Calculated properties

| crystal | symmetry | system | theory | result |
|---|---|---|---|---|
| CdZnZr4Mg4 | No. 65 | - | DFT-PBEsol | ΔH_f -0.06 eV per atom |
| IrTi2CaO8 | No. 65 | neutral Ir antisite on the Ti site (Ir_Ti), periodic cell with 24 atoms | OFR2 | DOS within ~0.4 eV of E_F 0.413 states/eV per atom |
| Ge6SSe4Te | No. 1 | I dopant on a Te site (I_Te), 1 out of 4 | DFT-PBEsol | lattice parameter a 3.942 Å; unit-cell parameter b 6.814 Å; c lattice constant 10.80 Å; average of the 6 shortest interatomic distances from the doping site 3.057 Å; relative variation of the volume per atom 0.907 % |
| IrIn2O6 | Pnnm | (001) surface, 13.1 Å film | MACE-MPA-0 (machine-learned potential) | specific surface energy 1.10 J m-2 |